| Formula | Case | Theory | Ground-state q_Bader(O) [e] | Final-state Bader charge of O, including the core-hole charge [e] |
|---|---|---|---|---|
| α-quartz SiO2(0001) with a geminal silanol surface concentration of 9.7 × 10¹⁴ cm⁻² | surface O atom (bonded to H and Si, and to Al of the adsorbate; donating an H bond to O; level with the adsorbate-free surface's top heavy atom) beside intact adsorbed AlMe2(OiPr), surface coverage 0.70 nm⁻² | r²SCAN on r²SCAN+rVV10 geometries | -1.57 | -0.93 |